First-principles data

- GaAl2BSb4 (Amm2): PBEsol shear modulus (Hill average) 33.27 GPa, Young's modulus (Hill average) 84.18 GPa, Poisson's ratio (Hill average) 0.265, Vickers hardness (empirical estimate) 5.023 GPa, longitudinal speed of sound in a polycrystal 4.591 km/s, transverse speed of sound in a polycrystal 2.595 km/s
- AgCo2Al3 (P4/mmm): HSE06 formation energy -0.30 eV/atom
- CaAlPO (P63mc): PBEsol static dielectric constant 11.8
- zinc-blende SiGe (F-43m), +3.6% shear strain between [001] and [110]: r2SCAN mean distance to the nearest neighbour 2.380 Å, shortest distance from Si to its first shell of neighbours 2.380 Å, longest distance from Si to its first shell of neighbours 2.422 Å